Q: What does transition-state theory on optB88-vdW//r²SCAN+rVV10 give for the reaction C2H6Si* → CH3* + CH3Si* at a full inhibitor layer of dichlorodimethylsilane (bound by SiMe2Cl2 → SiC2H6* + 2 Cl*; 2.0 per nm²) on clean W(110) (1.48 nm² surface unit cell) (remark: r2SCAN+rVV10 missed its lab check on layers' densities and losses; other bonds change too; the products may lie far above their lowest places; with estimated vibrations)?
A: The log10 of the reverse rate constant in s⁻¹ (250 °C) is 9.0.

Q: What does transition-state theory on r²SCAN+rVV10 give for the reaction Si-H* + Ru(dmbd)(CO)3 → Si-Ru(CO)3(dmbd·H)* (Ru(dmbd)(CO)3 = tricarbonyl(2,3-dimethylbutadiene)ruthenium) on Si(110) covered by a monolayer of hydrogen (one atom bound to each uppermost Si) (1.25 nm² slab cell, gas phase at 10 Pa) (remark: this method missed its lab check on sticking probabilities; with estimated vibrations)?
A: The log10 of the prefactor of the reaction from the adsorbed state in s⁻¹ (250 °C) is 13.4 and the log10 of the rate constant of the reaction from the adsorbed state in s⁻¹ (250 °C) is -0.6.

Q: What does transition-state theory on optB88-vdW//r²SCAN+rVV10 give for the reaction [C6H6N]* + AlCl3 → Cl* + [C6H6N]AlCl2 at a full inhibitor layer of aniline (bound by aniline → C6H6N* + ½ H2; 5.4 per nm²) on clean Cu(111) (1.48 nm² slab cell, gas phase at 10 Pa) (remark: not checked against measurements; a lower path may exist; a surface atom is drawn up, over an unknown barrier; an inhibitor lifts off the surface, over an unknown barrier; from a constrained structure, not a true saddle; includes a rearrangement of the surface; with estimated vibrations)?
A: The log10 of the rate constant of the reaction from the adsorbed state in s⁻¹ (250 °C) is -10.5.

Q: What does transition-state theory on optB88-vdW//r²SCAN+rVV10 give for H2 adsorbed on methylated amorphous SiO2 (a model of SiOCH), with 2.8 Si-CH3 and 1.4 OH per nm², carrying the product of Mo(CO)6 → Mo(CO)5* + CO (1.45 nm² slab cell, gas phase at 10 Pa) (remark: not checked against measurements; one patch of a glass that a learned potential made; the slab may have a lower form)?
A: The log10 of the equilibrium fractional coverage by the intact molecule, ignoring reactions (250 °C) is -6.7.

Task: estimate the r²SCAN+rVV10 result for the reaction 2 C2H5S* → C4H10S* + S* at a full inhibitor layer of ethanethiol (bound by EtSH → C2H5S* + ½ H2; 5.0 per nm²) on clean TiN(100) surface (1.78 nm² surface unit cell).
Answer: Bader charge of the reacting Ti atom at the transition state 1.88 e, Bader charge of the reacting C atom at the transition state -0.06 e and Bader charge of the reacting S atom at the transition state -0.80 e

Q: What does rev-vdW-DF2//r²SCAN+rVV10 give for the reaction MoCl5 → MoCl4* + Cl* at a full inhibitor layer of aniline (bound by aniline + OH* → C6H6N* + H2O; 3.3 per nm²), less one molecule per cell, on hydroxylated (0001) face of hexagonal La2O3 at an areal OH density of 10.0 nm⁻² (1.20 nm² surface unit cell) (remark: not checked against measurements; a surface atom is drawn up, over an unknown barrier; from a constrained structure, not a true saddle; other bonds change too; the slab has a lower form; the surface has many forms, and lower ones may exist)?
A: The transition-state energy (relative to the separated reactants) is -2.54 eV and the shift of the transition-state energy by the inhibitor (inhibited less uninhibited surface, each at its best site) is 1.11 eV.

Task: estimate the rev-vdW-DF2//r²SCAN+rVV10 result for the reaction Ru(tmm)(CO)3 → RuC7H6O3* (in which the surface's O-H bond parts; Ru(tmm)(CO)3 = tricarbonyl(trimethylenemethane)ruthenium) on monoclinic HfO2(-111) hydroxylated to 2.3 OH/nm² at terminal sites and 2.3 OH/nm² at bridging sites (1.31 nm² surface unit cell) (remark: r2SCAN+rVV10 missed its lab check on barriers).
Answer: activation barrier (from the adsorbed state) 0.67 eV and transition-state energy (relative to the separated reactants) 0.00 eV

Q: What does optB88-vdW//r²SCAN+rVV10 give for the reaction Ru(EtCp)* + H2 → RuH* + EtCpH on amorphous MoO3 with 4.1 OH per nm² (a model of molybdenum's native oxide), carrying the product of O-H* + Ru(EtCp)2 → O-Ru(EtCp)* + EtCpH (1.46 nm² surface unit cell) (remark: not checked against measurements; from a constrained structure, not a true saddle; one patch of a glass that a learned potential made)?
A: The transition-state energy (relative to the separated reactants) is -0.03 eV.

Q: What does r²SCAN+rVV10 give for HfCl4 adsorbed on a full inhibitor layer of (dimethylamino)trimethylsilane (bound by SiMe3(NMe2) → SiC5H14N* + ½ H2; 2.2 per nm²) on clean Ru(10-10) (0.92 nm² surface unit cell) (remark: it binds more strongly between the inhibitors; r2SCAN+rVV10's magnetism here may be an artefact)?
A: The shortest distance from the molecule's Hf to an inhibitor's N is 2.38 Å, the height of the precursor's Hf above the undisturbed layer's top heavy atom is 0.6 Å and the net Bader charge of the adsorbed molecule is -0.12 e.

Q: What does RPBE//r²SCAN+rVV10 give for the reaction C4H9S* → C4H8 + SH* at a full inhibitor layer of butanethiol (bound by BuSH → C4H9S* + ½ H2; 5.4 per nm²) on bare Pt(111) (1.67 nm² cell) (remark: r2SCAN+rVV10 missed its lab check on layers' densities and losses; the reference surface relaxed to a lower form)?
A: The reaction energy (to the separated products) is -0.22 eV.

Q: What does transition-state theory on optB88-vdW//r²SCAN+rVV10 give for the reaction MoO2Cl2 → MoOCl2* + O* at a full inhibitor layer of hexanethiol (bound by HexSH → C6H13S* + ½ H2; 5.9 per nm²), less one molecule per cell, on bare Mo(110) (1.54 nm² cell, gas at 10 Pa) (remark: not checked against measurements; from a constrained structure, not a true saddle; the adsorbed precursor is ionized, so this holds only at about one per cell; the inhibitors move aside, over an unknown barrier; the reference layer relaxed to a lower form; the top may be a constrained point on the way into the layer; with estimated vibrations)?
A: The Arrhenius activation energy of the reaction from the adsorbed state (400 °C) is 0.57 eV and the log10 of the rate constant of the reaction from the adsorbed state in s⁻¹ (400 °C) is 7.9.

Task: estimate the transition-state theory on HSE06-D3(BJ)//r²SCAN+rVV10 result for the reaction Ru(C6H6)(chd·H)* + H2 → RuH(C6H6)* + chd·H2 on amorphous Al2O3 with 7.2 OH per nm², carrying the product of O-H* + Ru(C6H6)(chd) → O-Ru(C6H6)(chd·H)* (1.11 nm² cell, gas at 10 Pa) (remark: not checked against measurements; a higher saddle may lie on the way; a lower path may exist; one patch of a glass that a learned potential made; the slab has a lower form).
Answer: log10 of the rate constant of the reaction from the adsorbed state in s⁻¹ (250 °C) 4.4

Q: What does HSE06-D3(BJ)//r²SCAN+rVV10 give for the reaction Ru(acac)2(CO)2 → Ru(acac)2(CO)* + CO (Ru(acac)2(CO)2 = bis(acetylacetonato)dicarbonylruthenium) on hydroxylated monoclinic ZrO2 (-111) surface with a bridging OH density of 4.5 nm⁻² (1.33 nm² surface unit cell) (remark: not checked against measurements)?
A: The reaction energy (from the separated reactants to the adsorbed products) is -1.03 eV, the reaction energy (from the separated reactants to the separated products) is -0.47 eV, the reaction energy (from the separated reactants to the separated products, with the surface annealed) is -0.85 eV and the desorption energy of the gaseous product is 0.56 eV.

Task: estimate the optB88-vdW//r²SCAN+rVV10 result for the reaction Hf(NMe2)4 → C8H23HfN4* + H* (by C-H scission; Hf(NMe2)4 = tetrakis(dimethylamido)hafnium) at a full inhibitor layer of (dimethylamino)trimethylsilane (bound by SiMe3(NMe2) → SiC5H14N* + ½ H2; 2.0 per nm²), less one molecule per cell, on clean Rh(111) (0.99 nm² surface unit cell) (remark: not checked against measurements; its electronic state is in doubt; r2SCAN+rVV10's magnetism here may be an artefact).
Answer: transition-state energy (relative to the separated reactants) -0.83 eV, activation barrier (from the adsorbed state) 0.51 eV, shift of the transition-state energy by the inhibitor (inhibited less uninhibited surface, each at its best site) 1.96 eV and reaction energy (from the separated reactants to the adsorbed products) -1.51 eV

Q: What does transition-state theory on r²SCAN+rVV10 give for the reaction O-H* + MoF6 → O-MoF5* + HF (with that O pulled off the surface in the product's settled form) on OH-terminated amorphous InGaZnO4 (6.9 OH nm⁻²) (1.16 nm² slab cell, gas phase at 10 Pa) (remark: this method missed its lab check on sticking probabilities; a lower, reacted state exists; one patch of a glass that a learned potential made; other bonds change too; the slab has a lower form; with estimated vibrations)?
A: The log10 of the reverse rate constant in s⁻¹ (250 °C) is 7.8 and the log10 of the reaction probability per collision (250 °C) is 0.0.

Task: estimate the transition-state theory on optB88-vdW//r²SCAN+rVV10 result for tetrakis(dimethylamido)hafnium adsorbed on a full inhibitor layer of aniline (bound by aniline → C6H6N* + ½ H2; 3.4 per nm²) on bare WC(0001), W-terminated (0.88 nm² slab cell, gas phase at 10 Pa) (remark: not checked against measurements; crowded by its periodic images; the layer has a lower form; with estimated vibrations).
Answer: log10 of the equilibrium fractional coverage by the intact molecule, ignoring reactions (250 °C) -4.3

Q: What does transition-state theory on r²SCAN+rVV10 give for the reaction [C4H9S]* + HfCl4 → Cl* + [C4H9S]HfCl3 at a full inhibitor layer of butanethiol (bound by BuSH + OH* → C4H9S* + H2O; 3.8 per nm²), less one molecule per cell, on disordered RuO2 layer on Ru(0001), with 3.8 OH per nm² (a model of ruthenium's native oxide) (1.57 nm² cell, gas at 10 Pa) (remark: not checked against measurements; from a constrained structure, not a true saddle; its electronic state is in doubt; one patch of a glass that a learned potential made; the reference layer relaxed to a lower form; the separated products may be too high; with estimated vibrations)?
A: The log10 of the net rate per site in s⁻¹, ignoring competing reactions (150 °C) is -16.9, the log10 of the net rate per site in s⁻¹, ignoring competing reactions (250 °C) is -9.7 and the log10 of the net rate per site in s⁻¹, ignoring competing reactions (350 °C) is -5.9.

Q: What does transition-state theory on optB88-vdW//r²SCAN+rVV10 give for H2 adsorbed on amorphous Si3N4 with 4.3 NH2 and 4.3 NH per nm², carrying the product of RuCpEt(CO)2 → RuC9H10O2* (with new covalent bonds) (1.16 nm² slab cell, gas phase at 10 Pa) (remark: not checked against measurements; one patch of a glass that a learned potential made; the reference surface relaxed to a lower form; the slab has a lower form)?
A: The log10 of the equilibrium fractional coverage by the intact molecule, ignoring reactions (250 °C) is -7.5.

Q: What does transition-state theory on r²SCAN+rVV10 give for the reaction [C6H5N]H* + Ru(EtCp)2 → [C6H5N]Ru(EtCp)* + EtCpH (Ru(EtCp)2 = bis(ethylcyclopentadienyl)ruthenium) at a full inhibitor layer of aniline (bound by aniline → C6H6N* + H*; 2.7 per nm²), less one molecule per cell, on clean NiSi(010) (Pnma setting, b the shortest axis) (1.13 nm² slab cell, gas phase at 10 Pa) (remark: not checked against measurements; crowded by its periodic images; from a constrained structure, not a true saddle; the final products' energy is unknown; the slab has a lower form; with estimated vibrations)?
A: The log10 of the net rate per site in s⁻¹, ignoring competing reactions (150 °C) is -35.2, the log10 of the net rate per site in s⁻¹, ignoring competing reactions (250 °C) is -28.6 and the log10 of the net rate per site in s⁻¹, ignoring competing reactions (350 °C) is -24.2.

Task: estimate the transition-state theory on r²SCAN+rVV10 result for the reaction O-H* + Ru(EtCp)2 → O-Ru(EtCp)* + EtCpH (Ru(EtCp)2 = bis(ethylcyclopentadienyl)ruthenium) at a full inhibitor layer of aniline (bound by aniline + OH* → C6H6N* + H2O; 4.9 per nm²), less one molecule per cell, on ZnO(0001) (wurtzite, hydroxylated, bridging OH 5.6/nm²) (1.44 nm² slab cell, gas phase at 10 Pa) (remark: not checked against measurements; from a constrained structure, not a true saddle; the polar slab has an unscreened field; with estimated vibrations).
Answer: Arrhenius activation energy of the reaction from the adsorbed state (250 °C) 5.67 eV, log10 of the prefactor of the reaction from the adsorbed state in s⁻¹ (250 °C) 12.9, log10 of the rate constant of the reaction from the adsorbed state in s⁻¹ (250 °C) -41.7 and log10 of the reaction probability per collision (250 °C) -54.0

Task: estimate the r²SCAN+rVV10 result for MoO2Cl2 adsorbed on a full inhibitor layer of acetic acid (bound by AcOH → C2H3O2* + ½ H2; 5.2 per nm²), less one molecule per cell, on distorted bare cubic TaN(100) surface (1.54 nm² surface unit cell) (remark: its electronic state is in doubt; the ideal slab's distortion is peculiar to this cell).
Answer: shortest distance from the molecule's O to the surface's Ta 1.83 Å, height of the precursor's Mo above the undisturbed layer's top heavy atom -2.0 Å and net Bader charge of the adsorbed molecule -1.96 e